Computed values

Within r2SCAN, ZrSe2 (space group P-3m1) is found to have a mean electron effective mass of 0.49 m_e.
Within PET-MAD, anharmonic (SCPH), static frequency at 300 K (on a structure that the potential relaxed and DFT didn't), hexagonal NaSnSb (space group P6<sub>3</sub>mc, No. 186) (temperature: 300) is found to have a static frequency of the lowest optical mode at Γ at 300 K by SCPH in a learned potential of 8 cm⁻¹.
orthorhombic NbW (space group Imma, No. 74) was studied in PBEsol, where its resistivity at 300 K of a square wire 8 nm wide equals 12.9 μΩ cm.
rhombohedral KGeBr<sub>3</sub> (space group R3c, No. 161) was studied in r2SCAN, where its electronic permittivity by r2SCAN equals 4.21.
Within r2SCAN, cubic Cs<sub>2</sub>RbYF<sub>6</sub> (space group Fm-3m, No. 225) is found to have a density of 4.09 g/cm³, an energy above competing phases of 11 meV/atom and a cohesive energy of 4.72 eV/atom.
Within phonons alone in PBEsol, at 300 K, trigonal ScTi<sub>2</sub>N<sub>3</sub> (space group P-3m1, No. 164) is found to have a mean free path of electrons at 300 K of 5.7 nm.
cubic LiSr<sub>4</sub>B<sub>3</sub>N<sub>6</sub> (space group Im-3m, No. 229) was studied in r²SCAN with independent particles and HSE06's gap, where its electronic permittivity by independent particles equals 3.91, its Abbe number equals 25.7, its spread of the onset of absorption between polarisations equals 0.00 eV and its absorption coefficient at 589 nm equals 0.00 per μm.
Within r²SCAN+rVV10, monoclinic Rb<sub>3</sub>Hg<sub>3</sub>Cl<sub>5</sub> (space group P2/m, No. 10) is found to have a net magnetic moment of 0.00 μB/atom.
monoclinic SrCo<sub>2</sub>O<sub>4</sub> (space group P2<sub>1</sub>/m, No. 11) was studied in r²SCAN+U, where its shear modulus equals 71 GPa and its Young's modulus equals 185 GPa.
Within HSE06, on the structure from r²SCAN, of the electrons alone, at long wavelengths, orthorhombic Rb<sub>3</sub>LuGe<sub>3</sub>O<sub>9</sub> (space group P2<sub>1</sub>2<sub>1</sub>2<sub>1</sub>, No. 19) is found to have a refractive index in HSE06 of 1.619 and a birefringence in HSE06 of 0.042.
Within r²SCAN+rVV10, orthorhombic LuSe<sub>3</sub> (space group Cmcm, No. 63) is found to have a least plasma energy over polarisations of 0.61 eV, a share of sunlight that a flat surface absorbs of 65 %, a plasmonic quality −ε1/ε2 at 633 nm of 0.00 and a reflectance at 633 nm of 27 %.
cubic Tl<sub>4</sub>I<sub>3</sub>Br (space group Im-3m, No. 229) was studied in r²SCAN+rVV10, where its net magnetic moment equals 0.00 μB/atom.